Computed values

When TlAlF₄ (thallium tetrafluoroaluminate) (space group P4/mmm, No. 123) is calculated with DFT-r2SCAN, the hole effective mass in the ab plane is 1.0 m₀ and the hole effective mass along c is 6.6 m₀.